Calculated properties

Si2CGe (10-10) surface [No. 186], slab thickness = 8.8 Å by GGA-PBEsol -> γ_surf 0.62 J/m2